Computed values

Formula & Symmetry & Theory & Result \\
\hline
Ba4GaO & Pmn21 & DFT (r2SCAN) & field gradient Vzz (Ga) -4.90 ×10²¹ V/m²; field gradient's asymmetry (Ga) 0.44; quadrupole coupling size (Ga) 20.2 MHz; highest NQR line (Ga) 10.4 MHz; field gradient Vzz (O) 2.03 ×10²¹ V/m²; field gradient's asymmetry (O) 0.74 \\
Ca3Ni2Ge2 & Pbcm, no. 57 & DFT (r2SCAN) & field gradient Vzz (Ni) 4.19 ×10²¹ V/m²; field gradient's asymmetry (Ni) 0.54; quadrupole coupling size (Ni) 16.4 MHz; highest NQR line (Ni) 8.59 MHz \\
CsYGeI6 & P312, no. 149 & r2SCAN+rVV10 & field gradient Vzz (Ge) -0.63 ×10²¹ V/m²; field gradient's asymmetry (Ge) 0.00; quadrupole coupling size (Ge) 2.97 MHz; highest NQR line (Ge) 0.495 MHz; field gradient Vzz (I) -20.7 ×10²¹ V/m²; field gradient's asymmetry (I) 0.75 \\
pyrochlore PbSnO3 & - & DFT (r2SCAN) & field gradient Vzz (Pb) 29.6 ×10²¹ V/m²; field gradient's asymmetry (Pb) 0.00; field gradient Vzz (Sn) 6.37 ×10²¹ V/m²; field gradient's asymmetry (Sn) 0.00; field gradient Vzz (O) -5.96 ×10²¹ V/m²; field gradient's asymmetry (O) 0.23 \\
Y2RuPd & P4/mmm, no. 123 & DFT (r2SCAN) & field gradient Vzz (Pd) 4.28 ×10²¹ V/m²; field gradient's asymmetry (Pd) 0.00; quadrupole coupling size (Pd) 68.3 MHz; highest NQR line (Pd) 20.5 MHz \\
Rb2PaI2Br4 & I4/mmm, no. 139 & r2SCAN+rVV10 & field gradient Vzz (Rb) 0.84 ×10²¹ V/m²; field gradient's asymmetry (Rb) 0.00; quadrupole coupling size (Rb) 2.71 MHz; highest NQR line (Rb) 1.36 MHz; field gradient Vzz (I) 5.28 ×10²¹ V/m²; field gradient's asymmetry (I) 0.00 \\
CoIr7 & Fm-3m, no. 225 & DFT (r2SCAN) & field gradient Vzz (Co) 0.00 ×10²¹ V/m² \\
Yb6RuO12 & R-3, no. 148 & DFT (r2SCAN) & field gradient Vzz (Ru) 4.71 ×10²¹ V/m²; field gradient's asymmetry (Ru) 0.00; quadrupole coupling size (Ru) 52.3 MHz; highest NQR line (Ru) 15.7 MHz \\
PdTeI2 & P-1, no. 2 & r2SCAN+rVV10 & field gradient Vzz (Te) 43.5 ×10²¹ V/m²; field gradient's asymmetry (Te) 0.52 \\
Lu3BC3 & Cmcm, no. 63 & DFT (r2SCAN) & field gradient Vzz (B) -3.25 ×10²¹ V/m²; field gradient's asymmetry (B) 0.05; quadrupole coupling size (B) 3.19 MHz; highest NQR line (B) 1.60 MHz \\
UFeSi & Pnma, no. 62 & DFT (r2SCAN) & field gradient Vzz (Fe) 1.60 ×10²¹ V/m²; field gradient's asymmetry (Fe) 0.94; field gradient Vzz (Si) 1.38 ×10²¹ V/m²; field gradient's asymmetry (Si) 0.21 \\
AuZnGa2 & P2_1/m, no. 11 & DFT (r2SCAN) & field gradient Vzz (Zn) 6.40 ×10²¹ V/m²; field gradient's asymmetry (Zn) 0.99; quadrupole coupling size (Zn) 18.9 MHz; highest NQR line (Zn) 5.00 MHz; field gradient Vzz (Ga) 2.45 ×10²¹ V/m²; field gradient's asymmetry (Ga) 0.61 \\
La6Sn2CN & Fm-3m, no. 225 & DFT (r2SCAN) & field gradient Vzz (N) 0.00 ×10²¹ V/m² \\
LiCo(SO4)(OH) & P2_1/c, no. 14 & r2SCAN+U & field gradient Vzz (Li) -0.079 ×10²¹ V/m²; field gradient's asymmetry (Li) 0.77; quadrupole coupling size (Li) 0.076 MHz; highest NQR line (Li) 0.042 MHz; field gradient Vzz (Co) 9.15 ×10²¹ V/m²; field gradient's asymmetry (Co) 0.90 \\
CuSbTe2 & Pnma, no. 62 & r2SCAN+rVV10 & field gradient Vzz (Cu) -0.35 ×10²¹ V/m²; field gradient's asymmetry (Cu) 0.65; quadrupole coupling size (Cu) 1.85 MHz; highest NQR line (Cu) 0.990 MHz; field gradient Vzz (Sb) -16.2 ×10²¹ V/m²; field gradient's asymmetry (Sb) 0.15 \\
CaTaAs2 & R-3m, no. 166 & DFT (r2SCAN) & field gradient Vzz (Ca) 0.11 ×10²¹ V/m²; field gradient's asymmetry (Ca) 0.00; quadrupole coupling size (Ca) 0.108 MHz; highest NQR line (Ca) 0.023 MHz; field gradient Vzz (Ta) -14.7 ×10²¹ V/m²; field gradient's asymmetry (Ta) 0.00 \\